The reaction H* + H* → H2(g) (recombinative desorption) at an atom of a step's edge and a top atom bonded to it (Si-H and C-H) on 4H-SiC(0001̄) with bilayer steps and an adsorbed H layer (periodic surface cell, 2.62 nm²) was studied in rev-vdW-DF2//r²SCAN+rVV10 (remark: r2SCAN+rVV10 missed its lab check on barriers), where its activation barrier equals 3.31 eV and its reverse barrier (from the adsorbed products) equals 0.63 eV.

Ti-site Mg in tetragonal BaTiO₃ (space group P4mm) (atoms exchanged with reservoirs of the pure elements) was studied in rev-vdW-DF2 with HSE06 band edges (remark: the perfect host is probably unstable at 0 K; not checked against measurements), where its formation energy with Fermi level in mid gap equals 3.51 eV and its most stable charge with Fermi level in mid gap equals -2 e.

The reaction Hf(NEtMe)4 → C12H31HfN4* + H* (by C-H scission; Hf(NEtMe)4 = tetrakis(ethylmethylamido)hafnium) on bare copper(100) (simulation cell cross-section 1.01 nm²) was studied in r²SCAN+rVV10 (remark: not checked against measurements), where its reaction energy (from the separated reactants to the adsorbed products, with the surface annealed) equals -1.98 eV.

Br loss from SiBr₃* to give SiBr₂* and Br* on the Si-terminated (210) facet of TiSi (axis convention b < c < a) was studied in RPBE//rev-vdW-DF2, where its activation barrier from the adsorbed reactant equals 0.08 eV.

Within LAK on r²SCAN geometries, an In atom (bonded to 6 O at 2.10 to 2.59 Å) in amorphous In₂O₃ (no defects, quench #3) (remark: such values missed their lab check, which had only other elements; a learned potential made the glass) is found to have a quadrupole coupling C_Q of ¹¹⁵In of -257 MHz.

Within hybrid DFT (HSE06), a vacancy of Ga in wurtzite GaN (space group P63mc) (charge -2, spin 1/2, about Cs symmetry, nucleus: N with 3 Ga at 1.92 to 1.93 Å, with the most spin) is found to have an isotropic ¹⁴N hyperfine coupling a of 38.2 MHz, an axial ¹⁴N hyperfine coupling b (A∥ = a + 2b) of 38.7 MHz, a quadrupole coupling eQVzz/h of ¹⁴N of 4.13 MHz, a field-gradient asymmetry η of 0.04, a net spin on the atom (in its Voronoi cell) of 0.851 electrons and a net s spin on the atom (in its PAW sphere) of 0.024 electrons.

the gas-phase ion-pair formation e⁻ + TiCpF3 → TiF3⁻ + Cp⁺ + e⁻ was studied in PBE0-D3(BJ)//ωB97X-D3(BJ) (remark: not checked against measurements), where its thermochemical threshold energy at 0 K equals 10.41 eV.

Within r²SCAN+rVV10, the reaction N-AlMe(OiPr)* + H → N-AlMe(OCMe2)* + H2 (hydrogen abstraction by a radical; following N-H* + AlMe2(OiPr) → N-AlMe(OiPr)* + CH4; the grafted Al is bonded to one N and one NH2 of the surface) on AlN(10-10), with one NH2 on each top Al and one H on each top N (0.93 nm² cell) is found to have a zero-point correction to the reaction energy (from the separated reactants to the separated products) of -0.10 eV.

Within r²SCAN on HSE06 geometries, the complex formed by O-site N and Hf-site Si in monoclinic HfO₂ (charge 0, spin 1/2, on the O site with 4 Hf at a mean 2.20 Å, about C1 symmetry, nucleus: Hf with 6 O at 2.01 to 2.30 Å and 1 N at 2.38 Å, 2.38 Å from the atom with the most spin) (remark: this charge is never the stable one; the isotropic part lacks core polarization) is found to have an isotropic ¹⁷⁷Hf hyperfine coupling a of -5.00 MHz and an axial ¹⁷⁷Hf hyperfine coupling b (A∥ = a + 2b) of 1.00 MHz.

Within rev-vdW-DF2, a 5-layer stack of H-MoTe2 in AbA BcB CaC AbA BcB stacking (site order: bottom to top, uppercase = anion) (remark: not checked against measurements) is found to have a lattice constant (fixed at the lone layer's) of 3.523 Å, an interlayer binding energy (per interface) of 22.84 meV/Å², an electrostatic potential step (vacuum above minus below) of -234.1 mV and an out-of-plane 2D polarization (positive upward) of -2.073 pC/m.

the gas-phase reaction MoOF4 + Si(NH2)3 → MoF4 + Si(O)(NH2)3 (second reactant: a molecular model of a K centre, which is a threefold Si with an unpaired electron; surface modeled: silicon nitride) was studied in PW6B95-D3(BJ) on a saddle from the learned potential OrbMol-v2 (remark: not checked against measurements; DFT didn't confirm this saddle), where its transition-state electronic energy relative to the separated reactants (doublet path, step 2 of 2) equals 81.8 kJ/mol.

Within LC-ωPBE, a three-Ga-backed N dangling-bond trap near SiO₂ on polar-face GaN (0.8 Å into the GaN from interface 2, the N face, (000-1), of GaN against SiO2, total charge 0, reaction: N• + H2 → N-H + H) (remark: one path at one site in one model; not checked against measurements) is found to have an energy of the initial state relative to the neutral dangling bond alone and H2 in the gas of 0.02 eV, an energy of the final state relative to the neutral dangling bond alone and H2 in the gas of -0.55 eV and a reaction energy from separated reactants to separated products of -0.57 eV.

Within HSE06-D3(BJ)//r²SCAN+rVV10 with a CCSD(T) cluster correction, the etch step (*Si)SiCl3 → *SiCl + SiCl2(g) (SiCl2 leaving; once the site has reacted with 2 HCl) on Si(111), with one Cl on each top Si atom (1.15 nm² cell) (remark: r2SCAN+rVV10 missed its lab check on desorption; includes the strain of a crowded layer) is found to have a reaction energy (to the separated products) of 0.37 eV and a desorption energy of the gaseous product of 0.37 eV.

the reaction NbCp(CO)4* → NbCp(CO)3* + CO* on Si-terminated NbSi2(10-12) was studied in harmonic transition-state theory on optB88-vdW//rev-vdW-DF2 (remark: the same calculation in rev-vdW-DF2 missed its lab check on barriers), where its log10 of the forward rate constant in s⁻¹ (200 °C) equals 9.7, its log10 of the forward rate constant in s⁻¹ (300 °C) equals 10.3, its log10 of the forward rate constant in s⁻¹ (400 °C) equals 10.7 and its log10 of the reaction probability per collision from the gas (300 °C) equals 0.0.

The 60° perfect dislocation in gallium antimonide (GaSb) (space group F4̄3m) (Burgers vector 1/2⟨110⟩, line along ⟨110⟩, glide plane (111), core structure: Ga core: glide set, with a 5/7 ring and a single period; Sb core: glide set, with a 5/7 ring and its core atoms paired along the line, dipole array with cores 21 Å apart) was studied in dielectric-dependent r²SCAN hybrid on r²SCAN geometries (remark: the same calculation in HSE06 missed its lab check), where its highest filled level above the bulk valence band (over both cores, with a bulk gap of 0.7 eV) equals 0.14 eV and its lowest empty level above the bulk valence band (over both cores, with a bulk gap of 0.7 eV) equals 0.45 eV.

the gas-phase reaction CH3CH(CH3)CHC(CH3)CH3 → CH3CHCHC(CH3)CH3 + CH3 was studied in a collision-limit estimate on ωB97M(2)//PBE0-D3(BJ) with Lindemann falloff (remark: not checked against measurements), where its log10 of an upper bound on the rate constant in s⁻¹ (300 °C, in 100 Pa of N2) equals -9.0.

Within DFT-PBEsol, hexagonal close-packed Zn (r²SCAN geometry) is found to have a ballistic conductance per area (across the (0001) plane) of 0.852 ×10¹⁵ S/m², a ballistic conductance per area (across the (10-10) plane) of 0.735 ×10¹⁵ S/m², a ballistic conductance per area (across the (11-20) plane) of 0.787 ×10¹⁵ S/m² and a ballistic conductance per area (across the (10-11) plane) of 0.792 ×10¹⁵ S/m².

Within RPBE on r²SCAN+rVV10 geometries, one Nb atom on free-standing pristine monolayer GaSe (remark: not checked against measurements; the top is a crossing of two electronic states; the highest hop lies on one face, not in the crossing) is found to have a barrier to pass through the sheet from its deepest site of 2.53 eV.

Within transition-state theory on r²SCAN+rVV10, the reaction MeSH → SMe* + H* (by S-H scission; MeSH = methanethiol) on bare tungsten(110) (supercell area 1.13 nm², p_gas = 10 Pa) (remark: this method missed its lab check on sticking probabilities; an upper limit; no saddle was found) is found to have a log10 of the net rate per site in s⁻¹, ignoring competing reactions (150 °C) of 4.6, a log10 of the net rate per site in s⁻¹, ignoring competing reactions (250 °C) of 4.5, a log10 of the net rate per site in s⁻¹, ignoring competing reactions (350 °C) of 4.5 and a log10 of the net rate per site in s⁻¹, ignoring competing reactions (450 °C) of 4.5.

Al-site Na in zinc-blende AlP (space group F4̄3m) (atoms exchanged with reservoirs of the pure elements) was studied in r²SCAN with HSE06 band edges + a polaron self-interaction correction (remark: not checked against measurements), where its formation energy with Fermi level in mid gap equals 3.41 eV and its most stable charge with Fermi level in mid gap equals -1 e.

An Al interstitial in Al (space group Fm3̄m) (near-⟨100⟩ Al-Al split interstitial on the Al site) was studied in DFT (r2SCAN) (remark: not checked against measurements), where its formation energy equals 3.40 eV.

Within r²SCAN+rVV10, initially bare Si0.5Ge0.5(100), with buckled dimers (p(2×2)), after adsorbing 13.1 Br per nm² (1.23 nm^2 surface supercell) (remark: a rebuilt layer, which a real surface needn't reach; from a provisional projection; one random arrangement of the alloy) is found to have a mean ICOHP of the intact back bonds to Si before the modification (lifted surface Ge bonded to 1 Br of the added atoms) of -5.12 eV and a mean ICOHP of the intact back bonds to Si after the modification (lifted surface Ge bonded to 1 Br of the added atoms) of -5.12 eV.

Within DFT (r2SCAN), C on S's site next to Ti on Mo's site in 2H-MoS2 (space group P63/mmc) (2H polytype, at the measured lattice, charge -1, Cs symmetry, local vibrational mode: the 2nd highest of 3) is found to have a harmonic wavenumber of 628 cm-1 and a harmonic wavenumber (¹³C in place of ¹²C at the defect's C) of 606 cm-1.

the gas-phase dissociative ionization e⁻ + CF3CH=CF2 → CF2=CH + CF3⁺ + 2 e⁻ (parent molecule: 1,1,3,3,3-pentafluoropropene) was studied in PBE0-D3(BJ)//ωB97X-D3(BJ), where its thermochemical threshold energy at 0 K equals 13.70 eV.